{"formula": "MAX-phase Zr2InN", "case": "tungsten-on-zirconium substitution, 1 out of 16", "xc": "DFT-PBEsol", "DOS near EF (about ±0.4 eV) [states/eV per atom]": 0.419}
{"formula": "NiRe2O8", "sg": "P-3m1", "case": "2D slab, 2-layer slab", "xc": "rVV10", "calculated energy band gap [eV]": 1.72}
{"formula": "Ni2Zr3Ge4(010) surface", "sg": "C2/m", "case": "4.0 Å thick layer", "xc": "DFT-HSE06", "remark": "doubtful: it includes the strain energy of another functional's geometry", "surface formation energy [J/m^2]": 1.52}
{"formula": "AgCu8", "sg": "R-3", "case": "(0001) surface, 6.3 Å film", "xc": "DFT-PBEsol", "calculated energy band gap [eV]": 0.00}
{"formula": "Sr2MgZnBi4(100) surface", "sg": "I-4m2", "case": "6.8 Å thick layer", "xc": "HISS", "calculated energy band gap [eV]": 0.00}
{"formula": "Ca4Ag2ZnGa", "sg": "R-3m", "xc": "DFT-PBEsol", "min. optical phonon freq. at Γ (imag. as negative) [cm⁻¹]": 58.95}
{"formula": "NpRh3", "sg": "R-3m", "xc": "DFT-HSE06", "calculated energy band gap [eV]": 0.00, "lab value": "NpRh3 (Pm-3m): band gap = 0 eV (a metal, no gap)"}
{"formula": "Sr3Fe2GaO9", "sg": "P-3m1", "xc": "DFT-HSE06", "DOS near EF (about ±0.4 eV) [states/eV per atom]": 0.096, "spin polarization near the Fermi level [%]": 95.25, "maximum spin magnetic moment on a single atom [Bohr magnetons]": 3.326}
{"formula": "Na2Pb2S3", "sg": "C2/m", "xc": "DFT-r2SCAN", "ΔEf [eV atom⁻¹]": -0.92}
{"formula": "In2V2O7(110) surface", "sg": "C2/m", "case": "10.3 Å thick layer", "xc": "DFT-HSE06", "conduction band minimum below the vacuum level [eV]": 4.84}
{"formula": "In4N3As", "sg": "P3m1", "case": "neutral indium vacancy (site 2 of 4), 32 atoms per supercell, pure elements as reference", "xc": "DFT-r2SCAN", "remark": "doubtful", "formation energy E_f [eV]": 3.63}
{"formula": "InGaAl2N4", "sg": "I-42m", "case": "neutral gallium-on-aluminum antisite defect, 32 atoms per supercell, pure elements as reference", "xc": "PET-OMat-S (machine-learned potential)", "formation energy E_f [eV]": 1.84}
{"formula": "Si4C3Ge", "sg": "Amm2", "case": "neutral silicon vacancy (next to 2 C), 32 atoms per supercell, pure elements as reference", "xc": "DFT-PBEsol", "formation energy E_f [eV]": 0.03}
{"formula": "alpha-cristobalite GeO2", "sg": "P41212", "case": "nickel-on-germanium substitution, 1 out of 8", "xc": "DFT-HSE06", "calculated widest gap in the density of states around EF [eV]": 1.656, "calculated energy gap between occupied and unoccupied states [eV]": 1.656, "total spin moment per cell [Bohr magnetons]": 4, "maximum spin magnetic moment on a single atom [Bohr magnetons]": 2.203, "lab value": "undoped GeO2 (amorphous): optical gap = 5.63 eV"}
{"formula": "W2IrRh", "case": "(110) film, about 8 Å thick, with Cu for the outermost Rh", "xc": "DFT-PBEsol", "mean distance to the closest neighbouring atom [Å]": 2.621, "height difference Δz between the highest and lowest atoms [Å]": 5.589, "nearest-neighbour separation between a substitutional atom and the host film [Å]": 2.606}
{"formula": "SrCa3Pt", "sg": "Pm-3m", "xc": "DFT-PBEsol", "ΔEf [eV atom⁻¹]": -0.42}